{"formula": "hcp Mg", "sg": "P63/mmc", "case": "-1.6% biaxial strain in the (11-20) plane", "xc": "PET-OMAD-S (machine-learned potential)", "energy relative to the unstrained structure [meV per atom]": 2.523, "average in-plane normal stress (+ tensile, − compressive) [GPa]": -1.179}
{"formula": "WMoSe4", "sg": "P-3m1", "case": "-1% uniaxial strain along [11-20]", "xc": "GFN1-xTB (tight binding)", "energy relative to the unstrained structure [meV per atom]": 0.911, "stress along the uniaxial loading direction (positive for tension) [GPa]": -1.527}
{"formula": "Sr2GaSbO6", "sg": "Fm-3m", "case": "+2% biaxial strain in the (110) plane", "xc": "GGA-PBEsol", "energy relative to the unstrained structure [meV per atom]": 8.954, "average in-plane normal stress (+ tensile, − compressive) [GPa]": 6.035}
{"formula": "Fe₂Co", "sg": "No. 69", "case": "(010) biaxial strain, ε = +1.5%", "xc": "MEAM (force field)", "energy relative to the unstrained structure [meV per atom]": 6.041, "average in-plane normal stress (+ tensile, − compressive) [GPa]": 5.416}
{"formula": "nantokite (CuCl)", "case": "(110) biaxial strain, ε = -1.5%", "xc": "PBE+D3(BJ)", "energy relative to the unstrained structure [meV per atom]": 1.500, "average in-plane normal stress (+ tensile, − compressive) [GPa]": -0.726}
{"formula": "In₂Al₂BAs₅", "sg": "No. 8", "case": "(001) biaxial strain, ε = -1%", "xc": "GGA-PBEsol", "energy relative to the unstrained structure [meV per atom]": 1.672, "average in-plane normal stress (+ tensile, − compressive) [GPa]": -1.177}
{"formula": "Ti2CS2", "sg": "I4/mmm", "case": "+1% biaxial strain in the (001) plane", "xc": "optB88-vdW", "energy relative to the unstrained structure [meV per atom]": 3.654, "average in-plane normal stress (+ tensile, − compressive) [GPa]": 3.137}
{"formula": "PbFCl-type YOCl", "case": "(001) biaxial strain, ε = -1.5%", "xc": "MACE-MPA-0 (machine-learned potential)", "energy relative to the unstrained structure [meV per atom]": 2.815, "average in-plane normal stress (+ tensile, − compressive) [GPa]": -1.842}